At the LDA level, B2 cesium chloride shows a G$_{VRH}$ of 14.27 GPa, a Young's modulus E in the Hill approximation of 35.98 GPa, a C$_{11}$ of 44.60 GPa, a C$_{12}$ of 15.27 GPa and a C$_{44}$ of 14.02 GPa. Measurements on it find a shear modulus of 10 GPa (cubic, 293 K, polycrystal average from single-crystal data), a Young's modulus of 25 GPa, a C11 of 36.6 GPa, a C12 of 8.82 GPa (CsCl type, single crystal, 298 K, adiabatic) and a C44 of 8.04 GPa (CsCl type, single crystal, 298 K, adiabatic).

According to PBEsol, orthorhombic Mo1 N2 Ti1 (space group Imm2, No. 44) has a G$_{VRH}$ of 254.3 GPa, a Young's modulus E in the Hill approximation of 611.4 GPa, a Voigt-Reuss-Hill Poisson ratio ν$_{VRH}$ of 0.202, a longitudinal wave velocity of the polycrystalline aggregate of 9.565 km s⁻¹, a shear sound speed (polycrystalline) of 5.844 km s⁻¹ and a Debye temperature from elastic constants of 904.6 K.